Simulation summary

According to PBEsol, YBiV2O8 [I-4m2] has a bulk elastic modulus of 129 GPa.